DFT results

AuCu7Sn8 (P-3m1), neutral vacancy on the Cu sublattice (site 4 of 4), 48-atom cell, from the pure elements by r2SCAN+rVV10 => defect formation enthalpy ΔHf 0.58 eV
Pb3SnS3Se (R3m), neutral S-on-Se antisite, 32-atom cell, from the pure elements by GGA-PBEsol => defect formation enthalpy ΔHf -0.04 eV
KNaZn3O4 (Cm), neutral Na-on-Zn antisite (site 2 of 3), 27-atom cell, from the pure elements by LAK (remark: doubtful: it includes the strain energy of another functional's geometry) => defect formation enthalpy ΔHf 1.55 eV
RhPd2Cu9 (P4/mmm), neutral Cu vacancy (site 3 of 4), 48-atom cell, from the pure elements by r2SCAN+SOC (remark: doubtful: it includes the strain energy of another functional's geometry) => defect formation enthalpy ΔHf 1.20 eV
Zr5Ti3N8 (Cmm2), neutral N vacancy (site 2 of 4), 32-atom cell, from the pure elements by r2SCAN meta-GGA => defect formation enthalpy ΔHf 3.23 eV
Mg2Zn3S4Se (Cm), neutral vacancy on the Zn sublattice (next to 3 S and 1 Se), 30-atom cell, from the pure elements by GGA-PBEsol => defect formation enthalpy ΔHf 4.04 eV
Y6RuI10 (P-1), neutral Y self-interstitial, 34-atom cell, from the pure elements by r2SCAN+D3(BJ) => defect formation enthalpy ΔHf 0.45 eV
IrZnGa4 (I4/mcm), neutral H in an interstitial position, 24-atom cell, from the pure elements by TM (remark: doubtful: it includes the strain energy of another functional's geometry) => defect formation enthalpy ΔHf 0.21 eV